Simulation summary

monoclinic HfO2 [P21/c], F on O's site, charge 0, spin 1/2, on the O site with 3 Hf at a mean 2.08 Å, about C1 symmetry / r²SCAN on HSE06 geometries / integrated spin density summed over all F sites: 0.01 electrons / integrated spin density summed over all Hf sites: 0.64 electrons / integrated spin density summed over all O sites: 0.35 electrons
IGZO [No. 10], F_i–F_O complex, Ga and Zn ordered in rows, charge +2, spin 1, on the O site with 2 Ga and 2 Zn at a mean 1.99 Å, about C1 symmetry / r²SCAN on HSE06 geometries (remark: the defect's images may have set the spin's place) / integrated spin density summed over all F sites: 0.02 electrons / integrated spin density summed over all Ga sites: -0.03 electrons / integrated spin density summed over all In sites: -0.01 electrons / integrated spin density summed over all O sites: 1.94 electrons / integrated spin density summed over all Zn sites: 0.07 electrons
diamond cubic silicon, F_i–Pt_Si complex, net charge 0, electron spin 1/2, roughly Cs local symmetry / DD-PBE0 on HSE06 geometries (remark: sensitive to the k-mesh) / integrated spin density summed over all F sites: 0.00 electrons / integrated spin density summed over all Pt sites: 0.19 electrons / integrated spin density summed over all Si sites: 0.81 electrons
sinoite (disilicon dinitride oxide), H_i–F_O complex, net charge -1, electron spin 1/2, roughly Cs local symmetry / DD-PBE0 on HSE06 geometries (remark: this charge is never the stable one) / integrated spin density summed over all F sites: 0.07 electrons / integrated spin density summed over all H sites: 0.19 electrons / integrated spin density summed over all N sites: 0.16 electrons / integrated spin density summed over all O sites: 0.04 electrons / integrated spin density summed over all Si sites: 0.53 electrons